Simulation summary

crystal; space group; method; result; measured
TlIn5S6; P21/m; r2SCAN; high-frequency dielectric constant ε_∞ 7.62; -
TiOF2; No. 123; r2SCAN; "high-frequency dielectric constant ε_∞ 4.13; lowest optical phonon frequency -364 1/cm; highest zone-centre phonon wavenumber with the longitudinal-optical (LO) correction 985 1/cm; maximum refractive index n over all polarization directions 2.61; maximum principal-axis Born charge Z* for Ti 11.30 e"; -
NaZr2N3; No. 71; PBEsol; "high-frequency dielectric constant ε_∞ 10.20; lowest optical phonon frequency at Γ 154 1/cm; highest zone-centre phonon wavenumber with the longitudinal-optical (LO) correction 626 1/cm; average frequency ω_avg of the polar lattice vibrations 186 1/cm"; -
V2O5; No. 63; r2SCAN; "high-frequency dielectric constant ε_∞ 6.92; lowest optical phonon frequency at Γ -387 1/cm; highest zone-centre phonon wavenumber with the longitudinal-optical (LO) correction 1036 1/cm"; V2O5 (Pmmn): electronic permittivity = 4
HgMoO4; No. 15; r2SCAN; high-frequency dielectric constant ε_∞ 5.13; -
InTeI; No. 59; r2SCAN; high-frequency dielectric constant ε_∞ 8.70; -
BaSb2O6; No. 162; r2SCAN; "high-frequency dielectric constant ε_∞ 3.24; lowest optical phonon frequency at Γ 92 1/cm; highest zone-centre phonon wavenumber with the longitudinal-optical (LO) correction 681 1/cm"; -
CuSCN; P63mc; r2SCAN; high-frequency dielectric constant ε_∞ 4.67; -
CsBiGe2O6; No. 6; r2SCAN; "high-frequency dielectric constant ε_∞ 3.37; lowest optical phonon frequency at Γ 29 1/cm; highest zone-centre phonon wavenumber with the longitudinal-optical (LO) correction 901 1/cm"; -
ZnSeO3; No. 62; HSE06; "high-frequency dielectric constant ε_∞ 3.86; lowest optical phonon frequency at Γ 81 1/cm; highest zone-centre phonon wavenumber with the longitudinal-optical (LO) correction 839 1/cm"; -
Ca2TiO4; No. 26; r2SCAN; "high-frequency dielectric constant ε_∞ 4.61; lowest optical phonon frequency at Γ 104 1/cm; highest zone-centre phonon wavenumber with the longitudinal-optical (LO) correction 821 1/cm; average frequency ω_avg of the polar lattice vibrations 133 1/cm"; -
SmNb17O44; No. 82; r2SCAN; "high-frequency dielectric constant ε_∞ 5.20; lowest optical phonon frequency -60 1/cm; highest zone-centre phonon wavenumber with the longitudinal-optical (LO) correction 1001 1/cm; maximum principal-axis Born charge Z* for Nb 8.92 e; maximum refractive index n over all polarization directions 2.28"; -
CsBrF4; C2/m; HSE06; "high-frequency dielectric constant ε_∞ 2.23; lowest optical phonon frequency at Γ 40 1/cm; highest zone-centre phonon wavenumber with the longitudinal-optical (LO) correction 584 1/cm"; -
LiSc(CN2)2; No. 10; r2SCAN; high-frequency dielectric constant ε_∞ 4.46; -
RbCaIrH6; P3m1; r2SCAN; "high-frequency dielectric constant ε_∞ 3.20; lowest optical phonon frequency at Γ 80 1/cm; highest zone-centre phonon wavenumber with the longitudinal-optical (LO) correction 2063 1/cm; average frequency ω_avg of the polar lattice vibrations 107 1/cm"; -
TiGeO4; I-4m2; r2SCAN; "high-frequency dielectric constant ε_∞ 4.87; lowest optical phonon frequency at Γ 194 1/cm; highest zone-centre phonon wavenumber with the longitudinal-optical (LO) correction 838 1/cm"; -
RbGe3As3; No. 62; r2SCAN; high-frequency dielectric constant ε_∞ 10.12; -
Ba3Hf3O6(BO3)2; P-62m; r2SCAN; "high-frequency dielectric constant ε_∞ 3.65; lowest optical phonon frequency at Γ 60 1/cm; highest zone-centre phonon wavenumber with the longitudinal-optical (LO) correction 1374 1/cm; average frequency ω_avg of the polar lattice vibrations 136 1/cm"; -
KLiPdSb2; No. 63; r2SCAN; high-frequency dielectric constant ε_∞ 22.06; -
AcTaO4; No. 36; r2SCAN; "high-frequency dielectric constant ε_∞ 4.53; lowest optical phonon frequency at Γ 36 1/cm; highest zone-centre phonon wavenumber with the longitudinal-optical (LO) correction 824 1/cm; average frequency ω_avg of the polar lattice vibrations 85 1/cm; phonon contribution to the static relative permittivity 62.9"; -
LiMgAs; F-43m; r2SCAN; high-frequency dielectric constant ε_∞ 6.80; -
Sr2HgO2Cl2; C2/m; r2SCAN; "high-frequency dielectric constant ε_∞ 3.33; lowest optical phonon frequency at Γ 39 1/cm; highest zone-centre phonon wavenumber with the longitudinal-optical (LO) correction 652 1/cm; ω_min of the polar optical modes 39 1/cm; static birefringence Δn(0) 2.88"; -
chalcopyrite ZnGeAs2; I-42d; r2SCAN; high-frequency dielectric constant ε_∞ 13.30; -
Na2HgO2; No. 139; r2SCAN; "high-frequency dielectric constant ε_∞ 3.45; lowest optical phonon frequency 115 1/cm; highest zone-centre phonon wavenumber with the longitudinal-optical (LO) correction 693 1/cm; frequency ω for in-phase motion of sodium and its periodic copies 196 1/cm"; -
HgZnBe2Te4; I-4; r2SCAN; high-frequency dielectric constant ε_∞ 8.39; -
TiTaN3; R3c; r2SCAN; "high-frequency dielectric constant ε_∞ 13.30; lowest optical phonon frequency at Γ 5 1/cm; highest zone-centre phonon wavenumber with the longitudinal-optical (LO) correction 855 1/cm"; -
LuBi2S4Cl; No. 12; r2SCAN; high-frequency dielectric constant ε_∞ 8.25; -
ZnBe3Te4; No. 115; r2SCAN; "high-frequency dielectric constant ε_∞ 7.12; lowest optical phonon frequency at Γ 61 1/cm; highest zone-centre phonon wavenumber with the longitudinal-optical (LO) correction 513 1/cm; Pekar factor 1/ε_∞ − 1/ε_0 0.0271"; -
β-LiAlSiO4; No. 181; r2SCAN; high-frequency dielectric constant ε_∞ 2.30; -
Ba3In2O5F2; I4/mmm; HSE06; "high-frequency dielectric constant ε_∞ 3.38; lowest optical phonon frequency at Γ 49 1/cm; highest zone-centre phonon wavenumber with the longitudinal-optical (LO) correction 711 1/cm"; -
Na2BaAg2Se3; P-4m2; r2SCAN; high-frequency dielectric constant ε_∞ 6.41; -
orthorhombic Bi2Se3; -; r2SCAN; high-frequency dielectric constant ε_∞ 15.19; Bi2Se3 (R-3m): electronic permittivity = 29 (in the basal plane, 298 K, from oscillator fit, free-carrier term separated, infrared reflectance)